Calculated properties

r2SCAN gives a Ta-on-Hf substitution paired with H in an interstitial position in HZO (HfZrO$_4$) (Pc, No. 7) (an ordered alloy, in its lowest form at each charge) (remark: not checked against measurements) an ε(-/2-) − E$_v$ of 4.08 eV, a pressure derivative of the (-1/-2) level position above the valence-band maximum of 15 meV/GPa and a pressure coefficient of the (-1/-2) transition level relative to the conduction band, as depth below the CBM of -2 meV/GPa.
HSE06 predicts that B on Si's site next to Si on N's site in beta-Si3N4 (P63/m) (on the N site with 3 Si neighbours at a mean 1.74 Å, net spin 1 μB at charge -1 and 0 μB at charge -2, in a metastable form at charge -1) (remark: one charge is never the lowest (negative U); the same atoms are lower as another defect) has an ε(-/2-) − E$_v$ of 3.52 eV and an E$_c$ − ε(-/2-) of 2.25 eV.
HSE06 gives a C-on-La substitution in A-type lanthanum oxide (net spin 1 μB at charge -2 and 2 μB at charge -3, in a metastable form at charge -2) (remark: one charge is never the lowest (negative U); the same atoms are lower as another defect) an ε(2-/3-) − E$_v$ of 3.49 eV and an E$_c$ − ε(2-/3-) of 1.75 eV.
r2SCAN+rVV10 with HSE06 band edges + a hydrogenic model with r2SCAN's band mass predicts that a Se-on-Sb substitution in Al$_4$Sb$_3$As (P$\bar{4}$3m, No. 215) (an ordered alloy) (remark: spin-orbit coupling matters here, and is left out; this method missed its lab check) has an ε(+/0) − E$_v$ of 1.40 eV and a donor ionization energy (+/0) of 0.02 eV.
HSE06 gives Mo in an interstitial position in Al$_7$BN$_8$ (Cm, No. 8) (an ordered alloy) (remark: a lower state may be missing; less sure for a partly filled d or f shell; the host's gap may be too narrow; this method missed its lab check) an ε(2+/+) − E$_v$ of 1.60 eV, an E$_c$ − ε(2+/+) of 3.44 eV, an ε(+/0) − E$_v$ of 2.28 eV, a donor ionization energy (+/0) of 2.76 eV, an acceptor ionization energy (0/-) of 4.09 eV and an E$_c$ − ε(0/-) of 0.96 eV.
r2SCAN predicts that vanadium (V, which isn't a vacancy) on Si's site in 3C-SiC (F-43m) (in its lowest form at each charge) (remark: one charge would lose its carrier to a band; not checked against measurements) has an acceptor ionization energy (0/-) of 1.83 eV, a pressure derivative of the (0/-1) level position above the valence-band maximum of 14 meV/GPa and a pressure coefficient of the (0/-1) transition level relative to the conduction band, as depth below the CBM of -16 meV/GPa.
HSE06 predicts that a Ce-on-Si substitution in GeSi$_3$ (P$\bar{4}$m2, No. 115) (an ordered alloy, on the 2g site with 2 Si + 2 Ge neighbours at a mean 2.38 Å) (remark: less sure for a partly filled d or f shell; a charge may not be stable; this method missed its lab check) has an ε(+/0) − E$_v$ of 0.43 eV, a donor ionization energy (+/0) of 0.48 eV, an acceptor ionization energy (0/-) of 0.50 eV and an E$_c$ − ε(0/-) of 0.41 eV.
r2SCAN with HSE06 band edges gives a Ru-on-Mg substitution in magnesium aluminate spinel (Fd$\bar{3}$m, No. 227) (remark: less sure for a partly filled d or f shell; a charge may not be stable; the host's gap may be too narrow) an ε(-/2-) − E$_v$ of 7.15 eV and an E$_c$ − ε(-/2-) of 0.04 eV.